Calculated properties

Compound & Symmetry & System & Theory & Remark & Result \\
\hline
gas-phase reaction CoCp(CO)2 → Co(CO)2 + Cp & - & - & ωB97M(2)//PBE0-D3(BJ) & not checked against measurements; far from the other functionals & reaction enthalpy at 298 K 474.9 kJ/mol \\
gaseous WF3(NH2)⁺ & - & doublet, cation of: amidotrifluorotungsten & ωB97X-D3(BJ) & - & Hirshfeld charge on the W atom 1.14 e; Hirshfeld charge on each F atom -0.11 e; Hirshfeld charge on the amido ligand 0.18 e; Hirshfeld spin population on the W atom 0.80; lowest Hirshfeld spin population on one F atom 0.03; highest Hirshfeld spin population on one F atom 0.09 \\
AlMe2Cl adsorbed on Pt(111), with a quarter layer of O in fcc hollows (2×2) & - & coverage 0.94 per nm², reacted: split into AlCH3Cl (on O and Pt) and CH3 (on O), 1 Al-C bond opened & r²SCAN+rVV10 & not checked against measurements; counts from the monomer, though the vapour can be largely dimers; other products may be lower & reactive adsorption energy from the gas (negative if exothermic) -3.55 eV \\
ZnO:H (P63mc, [H] = 1.2×10²¹ cm⁻³, 2.78% of O sites) & - & periodic dopant array, charge state q = 0, cell fixed to the undoped r2SCAN lattice, local symmetry 3m, no SOC & TASK on r²SCAN geometries & not checked against measurements; another form is close in energy, and other methods may prefer it & Fermi level above the conduction band edge (undoped host with as many electrons in rigid bands) 1.139 eV; density of states at the Fermi level (undoped host with as many electrons in rigid bands) 2e+21 per eV per cm³ \\
Ti$_2$AlC & No. 194 & H trapped at a vacancy of C & PBEsol on rescaled r²SCAN geometries & not checked against measurements & log10 of the vacancies per host atom needed to trap half of the H (100 °C) -7.1; log10 of the vacancies per host atom needed to trap half of the H (400 °C) -4.0; log10 of the vacancies per host atom needed to trap half of the H (800 °C) -2.6 \\
gadolinium-doped HfO$_2$ in the polar Pca2_1 phase, Gd on 12.5% of cation sites with compensating V_O on 3.12% of O sites & - & 0 GPa, one Hf$_{28}$Gd$_4$O$_{62}$ quasirandom supercell, spatially uniform +P to −P switching, tetragonal pathway & DFT-PBEsol & not checked against measurements & switching barrier 39.5 meV per formula unit; energy of the reversed state relative to the start, with the dopants left in place 36.4 meV per formula unit; spontaneous polarization (half the charge switched along c) 37.3 μC/cm² \\
amorphous In-Ga-Zn oxide (In:Ga:Zn = 5:1:3) & - & In atom (bonded to 6 O; 3.34 Å from the defect) at interstitial H (charge -1; as H on metal; nearest metals Zn at 1.7 Å, Zn at 1.8 Å, Zn at 1.9 Å, In at 3.3 Å and In at 3.3 Å) & LAK on r²SCAN geometries & such values missed their lab check, which had only other elements; a learned potential made the glass; usually not the lowest form at this charge & quadrupole coupling C_Q of ¹¹⁵In 131 MHz \\
organosilicate glass (SiCOH) with 25% of its bridges as Si-CH$_2$-Si (Si$_{32}$C$_{16}$O$_{48}$H$_{32}$ model) & - & reaction Si-O + HBr → Si-Br + H-O of one molecule with one Si-O bond, single typical site: bond length 1.6 Å, Si under attack with 4 O neighbors, departing O with 2 Si neighbors and a bond angle of 158° & r²SCAN on r²SCAN+rVV10 geometries & not checked against measurements; the glass is a bond-switching model & energy of the molecule beside the bond before it reacts (relative to the free gas and the empty glass) -0.11 eV \\
the reaction CCHCHCCHCC* → CHCCHCC* + CHC* on Mo(110) & - & - & harmonic transition-state theory on optB88-vdW//rev-vdW-DF2 & the same calculation in rev-vdW-DF2 missed its lab check on barriers & log10 of the forward rate constant in s⁻¹ (200 °C) 2.5; log10 of the forward rate constant in s⁻¹ (300 °C) 4.4; log10 of the forward rate constant in s⁻¹ (400 °C) 5.7; log10 of the backward rate constant in s⁻¹ (300 °C, per site at unit coverages) -1.7 \\
vacant O site near the boundary between non-crystalline Al$_2$O$_3$ and non-crystalline In$_3$GaZn$_2$O$_8$ & - & mixed Al/Ga/In coordination (1/1/1), 0.6 Å inside a-In$_3$GaZn$_2$O$_8$ from interface 2, E$_F$ at the top of the a-In$_3$GaZn$_2$O$_8$ valence band, μ set by molecular O$_2$ & DFT-r2SCAN & one site in one model; not converged with the cell's size; a lower structure may be missing; not checked against measurements & formation energy (charge +2) 1.91 eV \\
the reaction Si(CH3)2(OC(CF3)(CHC(CF3)(O)))* → Si(CH3)(OC(CF3)(CHC(CF3)(O)))* + CH3* on Ru(0001) & - & - & optB88-vdW//rev-vdW-DF2 & not checked against measurements & reaction energy (each species adsorbed separately) -0.30 eV \\
electron-impact ion-pair formation from gas-phase CoBr(CO)$_2$ giving Co(CO)$_2$⁺ and Br⁻ & - & - & PBE0-D3(BJ)//ωB97X-D3(BJ) & not checked against measurements & thermochemical threshold energy at 0 K 6.99 eV \\
NbN & P-6m2 & dissolved Co, rich limits set by the pure elements or spontaneous vacancies, ignoring other compounds & optB86b-vdW on r²SCAN geometries & the same calculation in r2SCAN missed its lab check & equilibrium activation energy of diffusion by Nb vacancies, from its most stable site (Nb-rich) 5.77 eV; equilibrium activation energy of diffusion by Nb vacancies, from its most stable site (N-rich) 3.09 eV \\
missing O atom near the interface of a Si$_4$O$_5$N$_2$ film on Si(001) & - & 0.3 Å into the amorphous Si4O5N2 from interface 1, total charge 0, reaction: Si-Si + HF → Si-F + H-Si & RPBE + transition-state theory with a kT/h prefactor & one path at one site in one model; not checked against measurements & log10 of the zero-point-corrected reverse rate per second (at 125 °C) -15.2; log10 of the zero-point-corrected reverse rate per second (at 400 °C) -3.5 \\
a Si dangling bond (backed by two N and one O) near the interface of Si2N2O on Si(001) & - & 3.4 Å into the amorphous Si2N2O from interface 2, total charge 0, reaction: Si-H + HF → Si-F + H2 & DFT-HSE06 & one path at one site in one model; not checked against measurements & reverse barrier 2.25 eV \\
gaseous CaCl⁻ & - & singlet, anion of: calcium monochloride & ωB97X-D3(BJ) & - & Ca-Cl distance 2.530 Å \\